C10H8Ag3ClN2O4S2 (C2/c); r2SCAN+rVV10; main component Vzz of the EFG tensor at N: -6.23 ×10²¹ V/m²; EFG asymmetry (N): 0.09; N NQCC (absolute value): 3.08 MHz; highest nuclear quadrupole resonance frequency of nitrogen: 2.38 MHz; main component Vzz of the EFG tensor at S: 16.4 ×10²¹ V/m²; EFG asymmetry (S): 0.25
AuRb2H (Cmcm); r2SCAN+rVV10; main component Vzz of the EFG tensor at H: 0.071 ×10²¹ V/m²; EFG asymmetry (H): 0.03; H NQCC (absolute value): 0.0049 MHz; highest nuclear quadrupole resonance frequency of hydrogen: 0.0037 MHz